With r²SCAN+rVV10 on rescaled rev-vdW-DF2 geometries, we obtain for Hf in place of one W atom in the top plane of the W(110) surface (remark: the same calculation in rev-vdW-DF2 missed its lab check on pure metals) a substitution energy (Hf taken from solid Hf, W returned to solid W) of -1.16 eV and a segregation energy (from the like site 4.4 Å deep, negative if this site is favored) of -0.87 eV. With r²SCAN+rVV10, we obtain for a top La atom (originally bonded to 8 Cl) carrying 2 py (py = pyridine) on LaCl3(10-10) (1.96 nm² cell) (remark: a state may be metastable) a Bader charge of the La atom of 2.19 e, a total Bader charge of the ligands of 0.12 e, an outward displacement of the La atom of 0.72 Å, a length of the La atom's shortest bond to the surface of 2.93 Å and a number of the La atom's remaining bonds to the surface of 7. With r²SCAN+rVV10, we obtain for a zero-bias junction of FE Hf0.5Zr0.5O2(001) (Pca2_1) with Ti-terminated TiN(111) on both sides (8 cation planes thick, ordered alloy, rock-salt TiN strained to fit the film, abrupt single-domain model, polarization counted from cubic fluorite, with 1/2 N added for each outermost cation at its top interface, polarized toward the top interface, planes counted from the interface that the polarization points away from) (remark: not checked against measurements) a mean cation Bader charge in cation plane 1 of 2.19 e, a mean cation Bader charge in cation plane 2 of 2.67 e, a mean cation Bader charge in cation plane 3 of 2.67 e, a mean cation Bader charge in cation plane 4 of 2.67 e, a mean cation Bader charge in cation plane 5 of 2.67 e and a mean cation Bader charge in cation plane 6 of 2.66 e. Calculations on HfCl4 adsorbed on a full inhibitor layer of iodoethane (bound by EtI → C2H5* + I*; 1.7 per nm²) on amorphous HfO2 with 6.7 OH per nm² (1.19 nm² cell) with r²SCAN+rVV10 (remark: not checked against measurements; includes a rearrangement of the surface; one patch of a glass that a learned potential made) yield a molecular adsorption energy (negative if bound) of -1.74 eV.